Calculated properties

Compound & Symmetry & Case & Theory & Remark & Result \\
\hline
CsPCl6 & F-43m & - & r2SCAN & - & calculated band gap 2.06 eV \\
MnGa4 & Im-3m & -1% biaxial strain in the (110) plane & PBEsol & not the ground state & net magnetic moment 0.10 μB/atom \\
CoZnMg$_2$F$_8$ & P$\bar{1}$, triclinic & [100]–[001] shear strain: +1.12% & PET-OMat-S (machine-learned potential) & - & energy relative to the unstrained cell 0.318 meV/atom; shear stress 0.771 GPa \\
PbRb$_2$Se$_2$ & Ibam, orthorhombic & cell parameters taken from Rb$_2$PbTe$_2$ & r2SCAN & - & mean electron effective mass 1.26 m_e \\